First-principles data

Q: What does PBEsol give for BeCdHgZnS4 (space group Pm)?
A: The polycrystalline transverse sound velocity is 2.274 km s⁻¹ and the θD^el is 277.9 K.

Task: estimate the PBEsol result for the lanthanum telluride La5Te (space group P4/mmm).
Answer: min. optical phonon freq. at Γ (imag. as negative) 38.11 cm-1

Task: estimate the mBEEF result for Mg2Hf2GeO8 (space group C2).
Answer: formation energy -3.00 eV/atom

Task: estimate the PBEsol result for the Pd-Ag-Zn compound Pd2AgZn (space group P4/mmm).
Answer: min. optical phonon freq. at Γ (imag. as negative) 114.8 cm-1

Task: estimate the r²SCAN result for the Cr-Fe-Pd compound CrFe5Pd4 (space group Cmmm) (remark: doubtful).
Answer: V/N 13.5 Å3/atom

Q: What does TASK give for the potassium thallium indium oxide K3Tl2InO6 (space group C2/m)?
A: The calculated energy band gap is 2.36 eV.

Task: estimate the PBEsol result for SrPd2SiAs (space group I4mm) (remark: without LO-TO splitting).
Answer: highest-frequency Γ mode without LO–TO splitting 313 cm-1

Task: estimate the r2SCAN-L result for fcc palladium (-1.6% uniaxial strain parallel to [111]).
Answer: density of states within about 0.2 eV of the Fermi energy 2.264 states/eV per atom, ⟨vF⟩ 2.780 10⁵ m/s, direction-averaged Drude plasma frequency 7.066 eV, in-plane Drude plasma frequency 6.922 eV, c-axis Drude plasma frequency 7.347 eV and ρ × λ (directional average) 4.422 10⁻¹⁶ Ω m²
When unstrained Pd (Fm-3m) is measured, the plasma energy is 6.5 eV (crystalline, Drude fit) and the plasma energy is 5.67 eV (from infrared Drude fit, optical).

Q: What does HSE06 give for the La-Ti-Pt-Zn compound LaTiPt2Zn (space group I-4m2)?
A: The incompressibility is 121 GPa.

Q: What does PBEsol give for zinc-blende aluminum antimonide (-2.4% isotropic strain within the (001) plane)?
A: The min. optical phonon freq. at Γ (imag. as negative) is 318.3 cm-1, the κl,avg (300 K) is 38.63 W m-1 K-1, the in-plane (⊥ c) lattice thermal conductivity at 300 K is 37.26 W m-1 K-1, the lattice thermal conductivity in the c direction at 300 K is 41.38 W m-1 K-1 and the average lattice thermal conductivity of the isotopically pure crystal at 300 K is 39.45 W m-1 K-1.
As measured, unstrained AlSb (cubic, F-43m) has a thermal conductivity of 0.57 W/(cm K) (300 K). As measured, unstrained AlSb (sphalerite, F-43m) has a thermal conductivity of 60 W/(m K) (300 K). As measured, unstrained AlSb (zincblende, F-43m) has a thermal conductivity of 0.56 W/(cm K) (polycrystal, 300 K, large grain).

Q: What does r2SCAN+D3(BJ) give for NaCd2GaSe4 (space group I-42m)?
A: The hole conductivity effective mass (directional harmonic mean) is 0.379 m0 and the highest Γ-point phonon frequency of the simulation cell is 252.8 cm-1.

Q: What does PBEsol give for zinc titanium nitride (space group I-42d)?
A: The static relative permittivity is 15.3.

Q: What does HSE06 give for the Ta-Ru compound Ta5Ru (space group C2/m) (-1.5% uniaxial strain parallel to [010])?
A: The calculated energy band gap is 0.00 eV.

Task: estimate the r²SCAN result for the calcium tin copper arsenide Ca3Sn2Cu2As4 (space group P-3m1).
Answer: density of states within about 0.4 eV of the Fermi energy 0.092 states/eV per atom

Q: What does PBEsol give for ZrGa2 (space group Cmcm)?
A: The min. optical phonon freq. at Γ (imag. as negative) is 74.67 cm-1.

Task: estimate the HSE12s result for the niobium palladium silicide Nb2PdSi2 (space group Immm).
Answer: density of states within about 0.2 eV of the Fermi energy 0.229 states/eV per atom